DFT results

* marcasite-type nickel diantimonide, +2.4% biaxial strain in the (001) plane: MACE-MPA-0 (machine-learned potential) energy relative to the unstrained cell 9.432 meV/atom, mean in-plane stress, positive in tension 2.642 GPa
* ZrTiO4 [Cmmm], +1% biaxial strain in the (001) plane, other dimensions held: PET-OMAD-S+D3(BJ) (machine-learned potential) energy relative to the unstrained cell 3.136 meV/atom, mean in-plane stress, positive in tension 4.332 GPa
* intermetallic NiAgIn [P3m1], -1% uniaxial strain along [1-100]: CHGNet 0.3.0 (machine-learned potential) energy relative to the unstrained cell -0.153 meV/atom, uniaxial stress, positive in tension 0.139 GPa
* intermetallic Ag3AuCu2Sn2 [Amm2], -2.25% biaxial strain in the (001) plane: rSCAN (remark: doubtful) energy relative to the unstrained cell 5.132 meV/atom